Within r²SCAN+SOC, rhombohedral potassium zinc phosphide (K4ZnP2) in R-3m is found to have a hole-band spin splitting of 0.00 meV, a valence-band linear Rashba/Dresselhaus spin-splitting coefficient of 0.00 eV Å, a conduction-band spin splitting of 0.00 meV and a k-linear conduction-band spin-splitting coefficient of 0.00 eV Å.

rhombohedral WTeO6 in R-3 was studied in r²SCAN+SOC, where its hole-band spin splitting equals 0.00 meV, its valence-band linear Rashba/Dresselhaus spin-splitting coefficient equals 0.00 eV Å, its conduction-band spin splitting equals 0.00 meV and its k-linear conduction-band spin-splitting coefficient equals 0.00 eV Å.

rhombohedral Cs4GeCl6 in R-3c was studied in r²SCAN+SOC, where its hole-band spin splitting equals 0.00 meV, its valence-band linear Rashba/Dresselhaus spin-splitting coefficient equals 0.00 eV Å, its conduction-band spin splitting equals 0.00 meV and its k-linear conduction-band spin-splitting coefficient equals 0.00 eV Å.

monoclinic rubidium rhodium sulfide (RbRh5S8) in C2/m was studied in r²SCAN+SOC, where its hole-band spin splitting equals 0.00 meV, its valence-band linear Rashba/Dresselhaus spin-splitting coefficient equals 0.00 eV Å, its conduction-band spin splitting equals 0.00 meV and its k-linear conduction-band spin-splitting coefficient equals 0.00 eV Å.

Within r²SCAN+SOC, CsRbTl2Br4 in P2/m is found to have a hole-band spin splitting of 0.00 meV, a valence-band linear Rashba/Dresselhaus spin-splitting coefficient of 0.00 eV Å, a conduction-band spin splitting of 0.00 meV and a k-linear conduction-band spin-splitting coefficient of 0.00 eV Å.

rhombohedral SiPF in R3m was studied in r²SCAN+SOC, where its hole-band spin splitting equals 0.00 meV and its conduction-band spin splitting equals 0.00 meV.

K2BiUO6 in P4/m was studied in r²SCAN+SOC, where its hole-band spin splitting equals 0.00 meV, its valence-band linear Rashba/Dresselhaus spin-splitting coefficient equals 0.00 eV Å, its conduction-band spin splitting equals 0.00 meV and its k-linear conduction-band spin-splitting coefficient equals 0.00 eV Å.

triclinic C9H7BrO2 in P1 was studied in r²SCAN+SOC, where its hole-band spin splitting equals 0.00 meV and its conduction-band spin splitting equals 0.00 meV.

Within r²SCAN+SOC, tetragonal magnesium aluminum selenide (MgAl2Se4) in P-42m is found to have a hole-band spin splitting of 0.00 meV and a conduction-band spin splitting of 0.00 meV.

C6S4I4 in P-1 was studied in r²SCAN+SOC, where its hole-band spin splitting equals 0.00 meV, its valence-band linear Rashba/Dresselhaus spin-splitting coefficient equals 0.00 eV Å, its conduction-band spin splitting equals 0.00 meV and its k-linear conduction-band spin-splitting coefficient equals 0.00 eV Å.

Within r²SCAN+SOC, monoclinic potassium indium fluoride (KInF3) in C2/m is found to have a hole-band spin splitting of 0.00 meV, a valence-band linear Rashba/Dresselhaus spin-splitting coefficient of 0.00 eV Å, a conduction-band spin splitting of 0.00 meV and a k-linear conduction-band spin-splitting coefficient of 0.00 eV Å.

Within r²SCAN+SOC, Cs3CaGe2Cl9 in P-3m1 is found to have a hole-band spin splitting of 0.00 meV, a valence-band linear Rashba/Dresselhaus spin-splitting coefficient of 0.00 eV Å, a split-off gap in the conduction band of 0.19 eV, a conduction-band spin splitting of 0.00 meV and a k-linear conduction-band spin-splitting coefficient of 0.00 eV Å.